scandium nickel germanide ScNi₂Ge (P6₃/mmc) | r2SCAN | optical absorption per unit volume of a small spherical particle in water between 400 and 700 nm: 18 μm²/μm³ | optical absorption per unit volume of a small spherical particle in water between 700 and 1350 nm: 6.6 μm²/μm³
cesium vanadium oxide Cs₂V₅O₁₃ (I4mm) | r²SCAN+U | mean net atomic charge of Cs from Bader analysis: 0.92 e | mean net atomic charge of V from Bader analysis: 2.25 e | mean net atomic charge of O from Bader analysis: -1.01 e
sodium cadmium antimonide NaCdSb (Pnma) | r²SCAN+SOC | SOC-induced valence-band spin splitting: 0.00 meV | linear-in-k valence-band spin-splitting parameter: 0.00 eV Å | spin splitting ΔCB: 0.00 meV | spin-splitting parameter α of the conduction band: 0.00 eV Å
rhodium silver silicide Rh₂AgSi (P4/mmm) | r2SCAN | imaginary part of the interband dielectric function at 0.5 eV: 37 | imaginary part of the interband dielectric function at 0.75 eV: 26 | imaginary part of the interband dielectric function at 1 eV: 25 | imaginary part of the interband dielectric function at 1.25 eV: 22 | imaginary part of the interband dielectric function at 1.5 eV: 23 | imaginary part of the interband dielectric function at 2 eV: 17
NiCoAsO₆ (P3̄1c) | r²SCAN+U | occupation n_3d per Ni atom: 8.1 | occupied Ni 3d band centre relative to EF: -2.96 eV | occupation n_3d per Co atom: 6.9 | occupied Co 3d band centre relative to EF: -3.79 eV | occupation n_4s per As atom: 0.6 | occupied As 4s band centre relative to EF: -9.69 eV
calcium hafnium tantalum nitride Ca₃HfTa₃N₈ (R3̄m) | r2SCAN | Fermi-level density of states: 0.15 per eV per atom
cesium rubidium calcium hydride CsRbCaH₄ (I4mm) | r2SCAN | band gap Eg neglecting spin-orbit coupling (r2SCAN): 3.56 eV
La-Ni-Sn compound LaNi₄Sn₂ (I4/mcm) | r2SCAN | real part of the dielectric function at 633 nm: 0.18 | optical dielectric constant (imaginary part, 633 nm): 15
Fe-Ni-Al compound Fe₃Ni₄Al (I4/mmm) | r2SCAN | saturation magnetisation μ_0M_s: 1.41 T | spin polarisation at the Fermi level: -36 %
Co4Ni4Rh (I4/mmm) | r2SCAN | CIE 1976 lightness: 84 | redness (a*): 1 | b* coordinate in CIELAB colour space: -1 | CIELAB chroma C*: 1
Cu₈Fe₂O₅(PO₄)₄ (C2/m) | r²SCAN+U | occupation n_2p per O atom: 5.1 | occupied O 2p band centre relative to the VBM: -3.89 eV
YAlTeO₆ (P3̄1c) | r2SCAN | conduction-band effective mass parallel to the ab plane: 0.56 m_0 | me* along c: 0.80 m_0
lithium calcium niobium oxide Li₂CaNb₂O₇ (Imm2) | r2SCAN | band gap Eg neglecting spin-orbit coupling (r2SCAN): 2.80 eV
La-Rh-Ir compound LaRh₂Ir₃ (P6/mmm) | r2SCAN | elastic modulus c11: 319 GPa | elastic modulus c12: 169 GPa | elastic modulus c13: 151 GPa | elastic modulus c33: 420 GPa | elastic modulus c44: 92.0 GPa
BaSrAgAu (F-43m) | r2SCAN | imaginary part of the interband dielectric function at 0.5 eV: 79 | imaginary part of the interband dielectric function at 0.75 eV: 17 | imaginary part of the interband dielectric function at 1 eV: 8.8 | imaginary part of the interband dielectric function at 1.25 eV: 6.5 | imaginary part of the interband dielectric function at 1.5 eV: 5.5 | imaginary part of the interband dielectric function at 2 eV: 4.9
Ta-Rh-Pt compound Ta₆RhPt₅ (Immm) | r2SCAN | imaginary part of the interband dielectric function at 0.5 eV: 19 | imaginary part of the interband dielectric function at 0.75 eV: 16 | imaginary part of the interband dielectric function at 1 eV: 22 | imaginary part of the interband dielectric function at 1.25 eV: 26 | imaginary part of the interband dielectric function at 1.5 eV: 29 | imaginary part of the interband dielectric function at 2 eV: 32
C2H10Cl4N2Zn (P212121) | r²SCAN+rVV10 | nearest-neighbour N–H distance: 1.03 angstrom | nearest-neighbour H–C distance: 1.09 angstrom | nearest-neighbour H–Cl distance: 2.13 angstrom | nearest-neighbour Zn–Cl distance: 2.24 angstrom
Ti-V-W compound TiV₂W (P4/mmm) | r2SCAN | optical absorption per unit volume of a small spherical particle in water between 400 and 700 nm: 12 μm²/μm³ | optical absorption per unit volume of a small spherical particle in water between 700 and 1350 nm: 5.2 μm²/μm³
Sr₃TiGe₂O₉ (P3̄m1) | r²SCAN+SOC | SOC-corrected r2SCAN band gap: 3.03 eV
potassium barium iodide K₆BaI₈ (Fm3̄m) | r²SCAN+rVV10 | conduction-band density-of-states effective mass: 0.35 m_0 | effective density of states at the conduction band edge at 300 K: 5.2e+18 cm⁻³ | spacing of the two lowest CBs: 0.08 eV | effective mass of a hole (m*h): 3.2 m_0 | hole DOS effective mass: 5.7 m_0 | valence-band effective DOS at 300 K: 3.4e+20 cm⁻³
strontium zinc gallium germanide SrZnGa₂Ge (Imm2) | r2SCAN | V/N: 21 Å3/atom
Mg-Pd-In compound MgPd₈In₂ (C2/m) | r2SCAN | CIE 1976 lightness: 81 | redness (a*): 1 | b* coordinate in CIELAB colour space: 4 | CIELAB chroma C*: 4
Zr5Ni2Sb (I4/mcm) | r2SCAN | mean net atomic charge of Zr from Bader analysis: 1.13 e | mean net atomic charge of Ni from Bader analysis: -1.86 e | mean net atomic charge of Sb from Bader analysis: -1.92 e
CuP₃O₈ (C2/m) | r²SCAN+SOC | SOC-corrected r2SCAN band gap: 2.64 eV